First-principles data

According to r2SCAN meta-GGA, SrVF₆ (space group R3̄m) has a largest spin moment on one atom of 0.963 μB.